{"formula": "P42/nmc Nb4O5 (100)/Amm2 BaTiO3 (010) interface", "xc": "r2SCAN+rVV10", "closest atomic contact across the interface [Å]": 1.91, "interface dipole barrier [eV]": -0.01}
{"formula": "AgMg (110)/LaAlO3 (10−14)", "xc": "r2SCAN+rVV10", "remark": "this method failed a lab check: a work of adhesion's change between two substrates", "separation work [J/m^2]": 0.95, "work of adhesion (capped at twice the metal surface energy) [J/m^2]": 0.95, "contact angle [°]": 98}
{"formula": "P3221 CaIr2P2(10-10) on P42/mnm SnO2(110)", "xc": "r2SCAN+rVV10 with HSE06 band edges", "ΔE_v (CaIr2P2 relative to SnO2) [eV]": 3.16, "ΔE_c (CaIr2P2 relative to SnO2) [eV]": 0.98}
{"formula": "La0.5Bi0.5AlO3/LaAl0.75Sc0.25O3 heterostructure on BiAl0.25Ga0.75O3(001)", "xc": "a dielectric-dependent hybrid+SOC", "remark": "this method failed a lab check: barrier for electrons", "ΔE_c (LaAl0.75Sc0.25O3 relative to La0.5Bi0.5AlO3) [eV]": 1.199}
{"formula": "Cmcm NiB (010)/Amm2 BaTiO3 (100) interface", "xc": "r2SCAN+rVV10", "closest atomic contact across the interface [Å]": 1.94, "interface dipole barrier [eV]": 0.79}
{"formula": "I-42d AgAlS2(101) on P63/mmc BN(0001)", "xc": "r2SCAN+rVV10", "ideal work of separation (W_sep) [J/m^2]": 0.28, "closest atomic contact across the interface [Å]": 3.20, "interface dipole barrier [eV]": 0.37}
{"formula": "Pnma SrY2O4 (001)/P-4m2 AlInAs2 (112) [zincblende (110)] interface", "xc": "r2SCAN+rVV10", "ideal work of separation (W_sep) [J/m^2]": 0.72, "closest atomic contact across the interface [Å]": 1.77, "interface dipole barrier [eV]": -1.80}
{"formula": "I-42d ZnGeAs2 (101) deposited on I-42d ZnSnAs2 (101), coincidence cell 2", "xc": "r2SCAN+rVV10 with HSE06 band edges", "remark": "not checked against measurements", "ΔE_v (ZnGeAs2 relative to ZnSnAs2) [eV]": 0.01, "ΔE_c (ZnGeAs2 relative to ZnSnAs2) [eV]": 0.39}
{"formula": "Cu3Au (111)/SnO2 (101)", "xc": "r2SCAN+rVV10", "remark": "this method failed a lab check: a work of adhesion's change between two substrates", "separation work [J/m^2]": 1.53, "work of adhesion (capped at twice the metal surface energy) [J/m^2]": 1.53, "contact angle [°]": 93}
{"formula": "AlSb/InAsP (P fraction 0.125) heterostructure on Al0.5625Ga0.4375Sb(110)", "xc": "HSE06+SOC", "ΔE_c (InAs0.875P0.125 relative to AlSb) [eV]": -1.461, "ΔE_v (AlSb relative to InAs0.875P0.125) [eV]": 0.202, "theoretical E_g(AlSb) [eV]": 1.500, "theoretical E_g(InAs0.875P0.125) [eV]": 0.241}
{"formula": "Cmcm CaTi2O4(001) on P63/m Ca5P3O12F(10-11)", "xc": "r2SCAN+rVV10", "closest atomic contact across the interface [Å]": 2.00, "interface dipole barrier [eV]": 0.86}
{"formula": "largely disordered MgRu/a-Al2O3, with 4.5 interfacial O atoms per nm²", "xc": "r²SCAN", "remark": "a learned potential made the glass", "vacuum work function of the separated metal slab [eV]": 3.786}
{"formula": "β-(Al0.125Ga0.875)2O3/β-(Al0.75Ga0.25)2O3 heterostructure on β-(Al0.75Ga0.25)2O3(010)", "xc": "a dielectric-dependent hybrid+SOC", "remark": "this method failed a lab check: barrier for holes", "ΔE_v (β-(Al0.125Ga0.875)2O3 relative to β-(Al0.75Ga0.25)2O3) [eV]": 0.200}
{"formula": "GaAsP (P fraction 0.4375)/InGaP (In fraction 0.5625) heterostructure on AlAs0.9375P0.0625(001)", "xc": "HSE06+SOC", "ΔE_c (In0.5625Ga0.4375P relative to GaAs0.5625P0.4375) [eV]": -0.138, "ΔE_v (GaAs0.5625P0.4375 relative to In0.5625Ga0.4375P) [eV]": 0.306, "theoretical E_g(GaAs0.5625P0.4375) [eV]": 1.667, "theoretical E_g(In0.5625Ga0.4375P) [eV]": 1.834}
{"formula": "Pd (111)/LiCl (001)", "xc": "r2SCAN+rVV10", "film–substrate separation [Å]": 2.70}
{"formula": "Au (111)/Ga-terminated Ti2GaC (0001)", "xc": "r2SCAN+rVV10", "film–substrate separation [Å]": 2.15}
{"formula": "Be impurity in Ru", "xc": "r²SCAN", "sensitivity of stacking-fault energy to solute concentration [mJ/m² per at.%]": -30.327, "γ_SFE (pure host metal) [mJ/m²]": 702.062, "solute misfit volume [Å³]": -2.924}
{"formula": "substitutional W on the Ti site at the C54-TiSi2(010)/Si(001) interface", "case": "1.35 x 10^14 cm^-2", "xc": "r²SCAN", "remark": "an idealized interface; this method failed its lab check", "n-type SBH [eV]": 0.30, "hole Schottky barrier height [eV]": 0.48}
{"formula": "P4/mbm Nb3B2(100) on P63/mmc InGaO3(10-10)", "xc": "r2SCAN+rVV10", "closest atomic contact across the interface [Å]": 2.10, "interface dipole barrier [eV]": -0.35}
{"formula": "a-Sc0.6Ge0.4O1.7–4H-SiC interface", "xc": "dielectric-dependent PBE0", "remark": "a learned potential made the glass", "theoretical dielectric film band gap (E_g) [eV]": 6.048}
{"formula": "Fddd TiGe2(111) on R-3m CuGaO2(01-12)", "xc": "r2SCAN+rVV10 with HSE06 band edges", "remark": "this method failed a lab check: a barrier's change between two metals on one substrate", "electron Schottky barrier [eV]": 0.86, "hole Schottky barrier [eV]": 1.58}
{"formula": "YAu deposited on Ga2AsP (110)", "xc": "r²SCAN", "specific interfacial energy [J/m^2]": -0.52}
{"formula": "I4/mmm In (101)/F-43m AlSb (111)B interface", "xc": "r2SCAN+rVV10", "closest atomic contact across the interface [Å]": 2.78, "interface dipole barrier [eV]": -0.39}
{"formula": "Rh2Sb deposited on Ge (001)", "xc": "r²SCAN", "specific interfacial energy [J/m^2]": 0.23}